Calculated properties

hydrogen diffusion from below toward the Ru(10$\bar{1}$0) surface, 1.4 H atoms/nm², from the most stable subsurface site within 2.15 Å of the surface to the most stable surface site, tunneling neglected
functional: r2SCAN+rVV10 + harmonic transition-state theory on rescaled rev-vdW-DF2 geometries and vibrations
log10 of the rate constant in s⁻¹ (200 °C): 11.2
log10 of the rate constant in s⁻¹ (300 °C): 11.5
log10 of the rate constant in s⁻¹ (400 °C): 11.8

(21$\bar{3}$1) twin boundary of TiB$_{2}$ with the AlB$_{2}$ structure
functional: PBEsol + Landauer transport
remark: the same calculation in r2SCAN missed its lab check on pure metals' clean boundaries; its magnetic state is unsure
specific resistance: 4.76 fΩ m²
mean electron reflection probability: 61.9 %
Landauer conductance per area: 0.1302 ×10¹⁵ S/m²

reaction LaCl$_{3}$(g) + e⁻ → LaCl$_{2}$⁻(g) + Cl(g)
functional: r2SCAN-D4//ωB97X-D3(BJ)
remark: not checked against measurements
thermochemical threshold energy at 0 K: 4.07 eV

initially bare Ir(111), after adsorbing 7.9 S per nm², 0.76 nm² cell
functional: r2SCAN+rVV10
mean Bader charge before the modification (surface Ir bonded to 1 S of the added atoms): -0.07 e
mean Bader charge after the modification (surface Ir bonded to 1 S of the added atoms): 0.07 e
mean length of the intact back bonds to Ir before the modification (surface Ir bonded to 1 S of the added atoms): 2.699 Å
mean length of the intact back bonds to Ir after the modification (surface Ir bonded to 1 S of the added atoms): 2.702 Å

W2C (P-31m), Ag on C's site, the lowest of the inequivalent sites, rich limits set by the pure elements or spontaneous vacancies, ignoring other compounds
functional: RPBE on r2SCAN geometries
remark: not checked against measurements
solution energy (W-rich, Ag from bulk Ag): 6.19 eV
solution energy (C-rich, Ag from bulk Ag): 6.29 eV

gas-phase reaction WOBr4 → WBr4 + O
functional: r2SCAN-D4//PBE0-D3(BJ)
remark: not checked against measurements
reaction enthalpy at 298 K: 590.3 kJ/mol

gaseous CoH2Cl, name: chlorodihydridocobalt
functional: B2GP-PLYP-D3(BJ)//ωB97X-D3(BJ)
remark: not checked against measurements; a ground state's spin is unsure; a species has a lower, rearranged form; spin-contaminated
vertical electron affinity: 1.50 eV

single O atom adsorbed on free-standing puckered GeSe monolayer
functional: dielectric-dependent range-separated hybrid r2SCAN
remark: the same atoms are lower as another defect; one charge is never the lowest in HSE06 (negative U); such values missed their lab check
transition level above valence band (0/-1): 1.77 eV
transition level below conduction band (0/-1): 0.89 eV
transition level relative to the vacuum level (0/-1): -3.75 eV

gaseous TiF3(NH3), name: amminetrifluorotitanium
functional: CCSD(T)//ωB97X-D3(BJ)
remark: not checked against measurements
adiabatic ionization energy: 7.19 eV
vertical electron affinity: 0.17 eV

tetragonal AsCuHfSi (P4/nmm), r²SCAN geometry
functional: r2SCAN + Boltzmann transport with a constant mean free path
remark: this method missed its lab check; a component's sign depends on the scattering that is assumed; the bands' parts of the mean Hall coefficient nearly cancel, so unequal scattering could change even its sign; so anisotropic that a polycrystal's value can lie far from the mean
ordinary weak-field Hall coefficient at 295 K (negative if electron-like) (field along a): -9.24 ×10⁻¹⁰ m³/C
ordinary weak-field Hall coefficient at 295 K (negative if electron-like) (field along c): -0.433 ×10⁻¹⁰ m³/C
ordinary weak-field Hall coefficient at 295 K (negative if electron-like) (averaged over directions): -6.31 ×10⁻¹⁰ m³/C

gaseous MoCl4, 10 Pa in 100 Pa N$_{2}$
functional: PBE0-D3(BJ)
remark: not checked against measurements; a ground state's spin is unsure
log10 of the equilibrium fraction of formula units that are monomers (100 °C): 0.0
log10 of the equilibrium fraction of formula units that are monomers (200 °C): 0.0
log10 of the equilibrium fraction of formula units that are monomers (300 °C): 0.0
log10 of the equilibrium fraction of formula units that are monomers (400 °C): 0.0

Cl atom transfer from adsorbed AlClI$_{2}$ to the Al-terminated θ-CuAl$_{2}$(001) surface, leaving AlI$_{2}$*
functional: RPBE//rev-vdW-DF2
remark: this method puts whole depositions too far uphill
reaction energy (each species adsorbed separately): 0.02 eV

α-gallium(III) nitride, Ga self-interstitial complexed with a substitutional P impurity at the N site, charge +3, atom: N with 5 Ga at 1.98 to 2.11 Å, 2.0 Å from the defect
functional: PBEsol ΔSCF on r2SCAN geometries
remark: such values missed their lab check
core-level N 1s binding-energy shift (relative to the perfect crystal): 1.68 eV

a shorted capacitor of wurtzite Al0.67Sc0.33N (0001) between Al(111) electrodes, 16 cation planes thick, ordered alloy with zigzag chains of the rarer cation, fcc Al strained to fit the film, abrupt single-domain model
functional: PBEsol on r2SCAN+rVV10 geometries
remark: not checked against measurements; an electrode reconstructed
out-of-plane electric field in the film (negative if it opposes the polarization): 0.4 MV/cm

a-InGaZnO$_{4}$ at a low density of 5.53 g/cm³, Ga atom (bonded to 5 O; 2.92 Å from the defect) at an O vacancy holding one H (charge +1; as H on metal; the missing O was bonded to 1 In and 2 Zn; nearest metals Zn at 1.5 Å, Zn at 1.6 Å, In at 2.5 Å, Ga at 2.9 Å and Zn at 3.4 Å)
functional: DFT-r2SCAN
remark: such values missed their lab check; a learned potential made the glass
quadrupole coupling C_Q of ⁷¹Ga: 26.2 MHz
field-gradient asymmetry η: 0.54

hydroxylated m-HfO$_{2}$($\bar{1}$11) with 2.3 terminal and 2.3 bridging OH groups per nm², band of the bend of OH bonded to two Hf (the 3rd highest in wavenumber of 3 such; one mode per cell) at the reacting site after the step O-H* + MoO2Cl2 → O-MoO2Cl* + HCl, 1.3 nm² surface cell
functional: rev-vdW-DF2
remark: such values missed their lab check in r2SCAN+rVV10; the product may have lower forms
harmonic wavenumber: 592 cm-1